A Ga atom (with a share of the trapped electrons; neighbours O at 1.91, 2.02 and 2.04 Å; nearest metal Zn at 2.63 Å; 1.41 Å from the defect) at an O vacancy holding one H (charge -1; as H on metal; the missing O was bonded to 2 Ga and 1 Zn; nearest metals Ga at 1.4 Å, Zn at 1.5 Å, Ga at 2.1 Å, Zn at 3.1 Å and Ga at 3.3 Å) in Ga-Zn-O in the amorphous phase (Ga:Zn at. ratio 2:1) was studied in r2SCAN (remark: not checked against measurements; a learned potential made the glass; metals trap two of the electrons, and in HSE06 such forms are almost never as stable as charge +1; without the cell's charged background, about 0.2 eV higher per unit of positive charge; with the core hole its sign may differ), where its initial-state Ga 1s binding-energy shift (relative to its element's mean in the defect-free film) equals -0.30 eV and its initial-state Ga 1s binding-energy shift (relative to the same atom without the defect) equals -0.19 eV. Within r2SCAN, a Ga atom (neighbours O at 1.83, 1.87 and 1.88 Å; H at 1.59 Å; nearest metal In at 2.86 Å; 1.59 Å from the defect) at an O vacancy holding two H (charge +2; as one H on metal and a hydroxyl; the missing O was bonded to 1 In and 2 Ga; nearest metals Ga at 1.8 Å, In at 2.1 Å, Ga at 2.2 Å, In at 3.3 Å and Ga at 3.6 Å) in In-Ga-O in the amorphous phase (In:Ga at. ratio 1:2) (remark: not checked against measurements; a learned potential made the glass; the structure isn't a minimum in HSE06; without the cell's charged background, about 0.2 eV higher per unit of positive charge; with the core hole its sign may differ) is found to have an initial-state Ga 1s binding-energy shift (relative to its element's mean in the defect-free film) of 0.14 eV and an initial-state Ga 1s binding-energy shift (relative to the same atom without the defect) of 0.28 eV. Within r2SCAN, a Ga atom (bonded to 4 O; 2.58 Å from the defect) at an O vacancy (charge +2; the missing O was bonded to 2 In and 2 Ga; nearest metals In at 2.2 Å, Ga at 2.4 Å, In at 2.5 Å, Ga at 2.6 Å and Ga at 3.4 Å) in In-Ga-O in the amorphous phase (In:Ga at. ratio 3:1) (remark: not checked against measurements; a learned potential made the glass; includes a lasting rearrangement of the glass; without the cell's charged background, about 0.2 eV higher per unit of positive charge; with the core hole its sign may differ) is found to have an initial-state Ga 1s binding-energy shift (relative to its element's mean in the defect-free film) of 0.10 eV and an initial-state Ga 1s binding-energy shift (relative to the same atom without the defect) of 0.36 eV. A Ga atom (bonded to 4 O; 3.93 Å from the defect) at an O vacancy (charge +2; the missing O was bonded to 3 In; nearest metals In at 2.3 Å, In at 2.5 Å, In at 2.7 Å, Ga at 3.3 Å and Ga at 3.9 Å) in amorphous InGaZnO_x (In/Ga/Zn molar ratio 1/2/1) was studied in r2SCAN (remark: not checked against measurements; a learned potential made the glass; without the cell's charged background, about 0.2 eV higher per unit of positive charge; with the core hole its sign may differ), where its initial-state Ga 1s binding-energy shift (relative to its element's mean in the defect-free film) equals 0.30 eV and its initial-state Ga 1s binding-energy shift (relative to the same atom without the defect) equals 0.26 eV. A Ga atom (bonded to 4 O; 3.43 Å from the defect) at interstitial H (charge -1; as H on metal; nearest metals Ga at 1.5 Å, In at 3.0 Å, Ga at 3.2 Å, Ga at 3.4 Å and Ga at 3.5 Å) in low-density amorphous structure of InGaZnO₄ at 4.75 grams per cubic centimetre was studied in r2SCAN (remark: not checked against measurements; a learned potential made the glass; usually not the lowest form at this charge; without the cell's charged background, about 0.2 eV higher per unit of positive charge; with the core hole its sign may differ), where its initial-state Ga 1s binding-energy shift (relative to its element's mean in the defect-free film) equals -0.29 eV and its initial-state Ga 1s binding-energy shift (relative to the same atom without the defect) equals -0.11 eV. Within r2SCAN, a Ga atom (bonded to 4 O; 3.89 Å from the defect) at interstitial H (charge -1; as H on metal; nearest metals Zn at 1.6 Å, Ga at 1.8 Å, In at 3.0 Å, In at 3.2 Å and Zn at 3.3 Å) in amorphous InGaZnO_x (In/Ga/Zn molar ratio 2/1/1) (remark: not checked against measurements; a learned potential made the glass; usually not the lowest form at this charge; without the cell's charged background, about 0.2 eV higher per unit of positive charge; with the core hole its sign may differ) is found to have an initial-state Ga 1s binding-energy shift (relative to its element's mean in the defect-free film) of -0.28 eV and an initial-state Ga 1s binding-energy shift (relative to the same atom without the defect) of -0.16 eV. Within r2SCAN, a Ga atom (bonded to 5 O; 3.06 Å from the defect) at interstitial H (charge -1; as a hydroxyl; nearest metals Ga at 2.6 Å, Ga at 2.6 Å, Ga at 2.8 Å, Ga at 2.9 Å and Ga at 3.1 Å) in am-Ga₂O₃ (remark: not checked against measurements; a learned potential made the glass; metals trap two of the electrons, and in HSE06 such forms are almost never as stable as charge +1; includes a lasting rearrangement of the glass; without the cell's charged background, about 0.2 eV higher per unit of positive charge; with the core hole its sign may differ) is found to have an initial-state Ga 1s binding-energy shift (relative to its element's mean in the defect-free film) of 0.01 eV and an initial-state Ga 1s binding-energy shift (relative to the same atom without the defect) of -0.12 eV. A Ga atom (bonded to 4 O; 3.39 Å from the defect) at interstitial H (charge -1; as H on metal; nearest metals Zn at 1.6 Å, Zn at 1.6 Å, In at 2.7 Å, Zn at 3.1 Å and Zn at 3.2 Å) in amorphous In-Ga-Zn oxide (In:Ga:Zn = 1:3:6) was studied in r2SCAN (remark: not checked against measurements; a learned potential made the glass; usually not the lowest form at this charge; includes a lasting rearrangement of the glass; without the cell's charged background, about 0.2 eV higher per unit of positive charge; with the core hole its sign may differ), where its initial-state Ga 1s binding-energy shift (relative to its element's mean in the defect-free film) equals -0.56 eV and its initial-state Ga 1s binding-energy shift (relative to the same atom without the defect) equals -0.42 eV. Within r2SCAN, a Ga atom (bonded to 4 O; 3.23 Å from the defect) at an O vacancy (charge 0; the missing O was bonded to 2 Ga and 2 Zn; nearest metals Zn at 1.6 Å, Ga at 1.6 Å, Zn at 2.2 Å, Ga at 2.3 Å and Ga at 3.2 Å) in Ga-Zn-O in the amorphous phase (Ga:Zn at. ratio 5:1) (remark: not checked against measurements; a learned potential made the glass; with the core hole its sign may differ) is found to have an initial-state Ga 1s binding-energy shift (relative to its element's mean in the defect-free film) of 0.39 eV and an initial-state Ga 1s binding-energy shift (relative to the same atom without the defect) of 0.08 eV. A Ga atom (neighbours O at 1.79, 1.89, 1.95, 2.04 and 2.18 Å; nearest metal Ga at 2.96 Å; 2.4 Å from the defect) at interstitial H (charge +1; as a hydroxyl; nearest metals Ga at 2.4 Å, Ga at 2.5 Å, Ga at 2.6 Å, Ga at 2.6 Å and In at 2.7 Å) in amorphous In-Ga-Zn oxide (In:Ga:Zn = 1:4:1) was studied in r2SCAN (remark: not checked against measurements; a learned potential made the glass; without the cell's charged background, about 0.2 eV higher per unit of positive charge; with the core hole its sign may differ), where its initial-state Ga 1s binding-energy shift (relative to its element's mean in the defect-free film) equals 0.40 eV and its initial-state Ga 1s binding-energy shift (relative to the same atom without the defect) equals 0.36 eV. Within r2SCAN, a Ga atom (bonded to 5 O; 3.15 Å from the defect) at an O vacancy holding two H (charge 0; as two H on metals; the missing O was bonded to 1 In and 3 Ga; nearest metals Ga at 2.1 Å, Ga at 2.1 Å, In at 2.3 Å, Ga at 2.8 Å and In at 3.5 Å) in In-Ga-O in the amorphous phase (In:Ga at. ratio 1:5) (remark: not checked against measurements; a learned potential made the glass; with the core hole its sign may differ) is found to have an initial-state Ga 1s binding-energy shift (relative to its element's mean in the defect-free film) of -0.51 eV and an initial-state Ga 1s binding-energy shift (relative to the same atom without the defect) of -0.09 eV. A Ga atom (bonded to 4 O; 3.15 Å from the defect) at interstitial H (charge -1; as H on metal; nearest metals In at 1.8 Å, Zn at 2.2 Å, Zn at 2.9 Å, Zn at 2.9 Å and Ga at 3.1 Å) in amorphous InGaZnO_x (In/Ga/Zn molar ratio 1/3/2) was studied in r2SCAN (remark: not checked against measurements; a learned potential made the glass; usually not the lowest form at this charge; includes a lasting rearrangement of the glass; without the cell's charged background, about 0.2 eV higher per unit of positive charge; with the core hole its sign may differ), where its initial-state Ga 1s binding-energy shift (relative to its element's mean in the defect-free film) equals 0.00 eV and its initial-state Ga 1s binding-energy shift (relative to the same atom without the defect) equals -0.30 eV. A Ga atom (bonded to 4 O; to 5 O without the defect; 3.03 Å from the defect) at interstitial H (charge +1; as a hydroxyl; nearest metals In at 2.7 Å, In at 2.7 Å, In at 2.7 Å, Ga at 3.0 Å and In at 3.3 Å) in In-Ga-O in the amorphous phase (In:Ga at. ratio 1:1) was studied in r2SCAN (remark: not checked against measurements; a learned potential made the glass; without the cell's charged background, about 0.2 eV higher per unit of positive charge; with the core hole its sign may differ), where its initial-state Ga 1s binding-energy shift (relative to its element's mean in the defect-free film) equals -0.06 eV and its initial-state Ga 1s binding-energy shift (relative to the same atom without the defect) equals 0.07 eV. A Ga atom (bonded to 5 O; 3.74 Å from the defect) at an O vacancy (charge 0; the missing O was bonded to 1 Ga and 3 Zn; nearest metals Zn at 1.5 Å, Ga at 1.7 Å, Zn at 1.8 Å, Zn at 2.5 Å and Ga at 3.3 Å) in amorphous Ga-Zn oxide (Ga:Zn = 1:1) was studied in r2SCAN (remark: not checked against measurements; a learned potential made the glass; with the core hole its sign may differ), where its initial-state Ga 1s binding-energy shift (relative to its element's mean in the defect-free film) equals 0.14 eV and its initial-state Ga 1s binding-energy shift (relative to the same atom without the defect) equals 0.04 eV. Within r2SCAN, a Ga atom (bonded to 4 O; 2.83 Å from the defect) at interstitial H (charge +1; as a hydroxyl; nearest metals Ga at 2.4 Å, Zn at 2.6 Å, Zn at 2.8 Å, Ga at 2.8 Å and In at 3.0 Å) in amorphous InGaZnO_x (In/Ga/Zn molar ratio 1/1/2) (remark: not checked against measurements; a learned potential made the glass; without the cell's charged background, about 0.2 eV higher per unit of positive charge; with the core hole its sign may differ) is found to have an initial-state Ga 1s binding-energy shift (relative to its element's mean in the defect-free film) of -0.26 eV and an initial-state Ga 1s binding-energy shift (relative to the same atom without the defect) of 0.10 eV.